Computed values

InBNSb (P3m1), +1.5% biaxial strain in the (11-20) plane, other dimensions held by DFT (PBEsol) → average nearest-neighbor distance 1.904 Å, shortest center-to-vertex distance in the Sb coordination polyhedron 2.317 Å, longest Sb bond length in the first coordination shell 2.317 Å
CuBiCl4, two-dimensional crystal by DFT (PBEsol) → average nearest-neighbor distance 2.589 Å, out-of-plane distance between the outermost atoms 3.374 Å, cell length a 3.767 Å, cell parameter along the b axis 6.725 Å, mean bond length between the Cu site and its 6 nearest neighbours 2.606 Å
GaAs, +1.6% uniaxial strain along [110], other dimensions held by DFT (PBE) → average nearest-neighbor distance 2.495 Å, shortest center-to-vertex distance in the As coordination polyhedron 2.495 Å, longest As bond length in the first coordination shell 2.509 Å
ordered In0.5Ga0.5N (P3m1), on the lattice of InScN2 by r2SCAN meta-GGA → average nearest-neighbor distance 2.057 Å, mean bond length between the Ga site and its 4 nearest neighbours 2.088 Å
ordered Mg0.75Cd0.25NiO2 (Pm), on the lattice of Mg3CdZn4O8 by DFT (PBE) → average nearest-neighbor distance 1.997 Å, mean bond length between the Ni site and its 4 nearest neighbours 2.006 Å
CuTe, two-dimensional crystal, +4.5% biaxial strain in its plane by DFT (PBE) → average nearest-neighbor distance 2.651 Å, out-of-plane distance between the outermost atoms 3.673 Å, shortest center-to-vertex distance in the Te coordination polyhedron 2.651 Å, longest Te bond length in the first coordination shell 2.684 Å
Na2LiAsO4 (P-6m2), on the lattice of Na2LiSbO4 by DFT (PBE) → average nearest-neighbor distance 2.026 Å, mean bond length between the As site and its 5 nearest neighbours 1.943 Å
Li3CuO3 (P42/mnm), +3% biaxial strain in the (001) plane, other dimensions held by DFT (PBE) → average nearest-neighbor distance 1.913 Å, shortest center-to-vertex distance in the Cu coordination polyhedron 1.861 Å, longest Cu bond length in the first coordination shell 1.911 Å
InAl2P2As (I-4m2), on the lattice of InGa2P2As by DFT (PBEsol) → average nearest-neighbor distance 2.417 Å, mean bond length between the Al site and its 4 nearest neighbours 2.416 Å
MnS (P6_3/mmc), on the lattice of NiS by DFT (PBEsol) → average nearest-neighbor distance 2.341 Å, mean bond length between the Mn site and its 8 nearest neighbours 2.391 Å
MnNiCl4, sheet by DFT (PBEsol) → average nearest-neighbor distance 2.397 Å, out-of-plane distance between the outermost atoms 2.748 Å, cell length a 3.508 Å, cell parameter along the b axis 6.086 Å, mean bond length between the Mn site and its 6 nearest neighbours 2.489 Å
MgCdNF (P3m1), on the lattice of MgZnNF by DFT (PBEsol) → average nearest-neighbor distance 1.979 Å, average distance from the Cd site to its first coordination shell 2.050 Å
low cristobalite (SiO2), +2.4% biaxial strain in the (001) plane, other dimensions held by DFT (PBE) → average nearest-neighbor distance 1.624 Å, shortest center-to-vertex distance in the Si coordination polyhedron 1.624 Å, longest Si bond length in the first coordination shell 1.625 Å
In6Te3Se2S (Cm), +3.38% shear strain between [010] and [001] by PBE+D3(BJ) → average nearest-neighbor distance 2.715 Å, shortest center-to-vertex distance in the In coordination polyhedron 2.584 Å, longest In bond length in the first coordination shell 2.822 Å
ordered Ti0.5Zr0.5N (P-6m2), on the lattice of HfZrN2 by DFT (PBEsol) → average nearest-neighbor distance 2.248 Å, mean bond length between the Ti site and its 6 nearest neighbours 2.232 Å
FeSe, two-dimensional crystal, +1% uniaxial strain along a shortest lattice vector by DFT (PBE) (remark: doubtful) → average nearest-neighbor distance 2.308 Å, out-of-plane distance between the outermost atoms 2.781 Å, shortest center-to-vertex distance in the Se coordination polyhedron 2.308 Å, longest Se bond length in the first coordination shell 2.316 Å, in-plane strain perpendicular to the loading direction -0.371 %
LuAlN2 (P4/mmm), on the lattice of ScAlN2 by DFT (PBEsol) → average nearest-neighbor distance 2.147 Å, mean bond length between the Lu site and its 6 nearest neighbours 2.151 Å
TaNbVN3 (P-6), -4.5% biaxial strain in the (0001) plane, other dimensions held by DFT (PBE) → average nearest-neighbor distance 2.004 Å, shortest center-to-vertex distance in the V coordination polyhedron 2.033 Å, longest V bond length in the first coordination shell 2.033 Å
SnGe3SSe3 (Pm), +3% uniaxial strain along [001], other dimensions held by rev-vdW-DF2 → average nearest-neighbor distance 2.569 Å, shortest center-to-vertex distance in the Se coordination polyhedron 2.582 Å, longest Se bond length in the first coordination shell 2.839 Å
Al2InGaTeSe3, sheet, -2% biaxial strain in its plane by DFT-LDA → average nearest-neighbor distance 2.455 Å, out-of-plane distance between the outermost atoms 5.180 Å, shortest center-to-vertex distance in the Ga coordination polyhedron 2.478 Å, longest Ga bond length in the first coordination shell 2.618 Å
LuNi2Si2 (I4/mmm), on the lattice of LuPt2Si2 by r2SCAN meta-GGA → average nearest-neighbor distance 2.537 Å, mean bond length between the Ni site and its 4 nearest neighbours 2.372 Å
Mn3Ir (P63/mmc), +4.5% uniaxial strain along [1-100], other dimensions held by DFT (PBE) → average nearest-neighbor distance 2.473 Å, shortest center-to-vertex distance in the Mn coordination polyhedron 2.425 Å, longest Mn bond length in the first coordination shell 2.889 Å
La2ScVO6 (P4/mmm), on the lattice of La2ScAlO6 by DFT (PBEsol) → average nearest-neighbor distance 2.090 Å, mean bond length between the V site and its 6 nearest neighbours 1.933 Å
Bi3SbSe3Te3 (R3m), +1.5% shear strain between [11-20] and [1-100] by PBE+D3(BJ) → average nearest-neighbor distance 2.976 Å, shortest center-to-vertex distance in the Bi coordination polyhedron 2.884 Å, longest Bi bond length in the first coordination shell 3.205 Å